Computed values

ordered SnS0.5Se0.5, freestanding sheet, -1.2% uniaxial strain along a shortest lattice vector by HSE06@PBE => electron affinity 3.26 eV
MgCd2Zn3Se6 (P31m), +1.2% uniaxial strain along [1-100] by DFT (LDA) => volume 24.0 Å³ per atom
Mg2AsI (R3m) by DFT-PBEsol => volume 31.2 Å³ per atom
Pb7S4Se3 (R-3m), -1% uniaxial strain along [11-20] by LAK => calculated band gap 0.81 eV
Si4GeC3 (P-43m), -2% uniaxial strain along [111] by DFT-PBE (remark: doubtful) => density of states within about 0.2 eV of the Fermi level 0.106 states/eV per atom
WV3Se7Te (P3m1) by PBE+D3(BJ) => formation energy -0.60 eV per atom
ordered Ga0.5Al0.5N (P3m1), -0.5% biaxial strain in the (0001) plane by GW (G₀W₀@PBEsol) => calculated smallest direct gap 4.328 eV
ordered Sn0.5Si0.5O2 (R-3m) by DFT-PBE (remark: doubtful) => hole mass (harmonic mean over directions) 3.711 m_e
CdZnSSe (Pmm2), +2.25% biaxial strain in the (100) plane, other dimensions held by DFT-PBEsol (remark: without LO-TO splitting) => highest zone-center phonon frequency 253 cm⁻¹
PtNi2TeO6 (R3), -0.8% uniaxial strain along [11-20] by DFT-PBE => mean transverse strain 0.332 %
KIn2CP (P4mm), -2.25% biaxial strain in the (110) plane by MACE-MPA-0 (machine-learned potential) => energy relative to the unstrained cell 4.622 meV/atom, mean in-plane stress, positive in tension -1.147 GPa
BiSb (P2/m), +3% shear strain between [001] and [010] by DFT-PBEsol => energy relative to the unstrained cell 1.396 meV/atom, shear stress 0.460 GPa
Ti2IrNiSi4 (Pm) by PET-OMat-S (machine-learned potential) (remark: without LO-TO splitting) => highest zone-center phonon frequency 460 cm⁻¹
ordered Hf0.5Zr0.5 (P-6m2), +3% biaxial strain in the (0001) plane by DFT-PBEsol (remark: without LO-TO splitting) => highest zone-center phonon frequency 145 cm⁻¹
PbTe (Cmcm) by HSE06@PBE => calculated smallest direct gap 1.324 eV [experimental value: PbTe (rocksalt, Fm-3m): smallest direct gap 0.32 eV (300 K)]
Ba3TiO5 (I4/mcm) by DFT-HSE06 => calculated smallest direct gap 4.124 eV
C15 HfZn2 by MACE-MPA-0 (machine-learned potential) => bulk modulus 106 GPa
6H-ZnS, -3% biaxial strain in the (0001) plane by DFT-PBE => strain normal to the (0001) plane 1.860 %
Ag2CuSn (Pmm2), +1% uniaxial strain along [010] by DFT-PBEsol => lattice constant a 4.604 Å, lattice constant b 5.913 Å, lattice constant c 4.954 Å, density 9.802 g/cm³, mean distance to the nearest neighbour 2.817 Å, shortest distance from Cu to its first shell of neighbours 2.817 Å
YIn2N3 (P-3m1) by DFT-PBE => mean electron effective mass 0.12 electron masses
Co8CN (Fm-3m) by DFT-PBE => density of states within about 0.2 eV of the Fermi level 1.366 states/eV per atom, spin polarisation near the Fermi level -76.65 %, largest spin moment on one atom 2.008 μB
CdCoO2 (R-3m) by DFT-r2SCAN (remark: doubtful: the run may have ended in a false, metastable or unconverged electronic or spin state) => density of states within about 0.2 eV of the Fermi level 0.996 states/eV per atom, mean Fermi velocity 0.811 10⁵ m/s, spin polarisation near the Fermi level -98.99 %
HfTiMoN3 (P3m1) by DFT-PBE => density 9.602 g/cm³, mean distance to the nearest neighbour 2.172 Å, lattice constant a 3.108 Å, lattice constant c 7.533 Å, mean distance from the Mo site to its 6 nearest neighbours 2.202 Å
InGaSeTe (R3m), -1.2% biaxial strain in the (0001) plane by RPBE+D3 => volume 30.2 Å³ per atom